DFT results

V_O near the a-Al₂O₃/β-Ga₂O₃(2̄01) interface, within a-Al₂O₃, 5.4 Å beyond interface 2, first shell of 3 Al / DFT-HSE06 (remark: one site in one model; a metastable level; not converged with the cell's size; this method missed its lab check) / (+1/0) charge transition level above the VBM of β-Ga₂O₃: 3.81 eV / transition level below conduction band of β-Ga2O3 (+1/0): 0.39 eV / ε(+1/0) − E_VBM, a-Al₂O₃: 3.09 eV / trap depth below the conduction band of amorphous Al₂O₃, +1/0 transition: 2.35 eV